{"formula": "cubic Sr3LaFe4O12", "sg": "No. 229", "case": "neutral interstitial nitrogen (N_i), 40-atom cell", "xc": "BEEF-vdW", "maximum spin magnetic moment on a single atom [Bohr magnetons]": 3.130}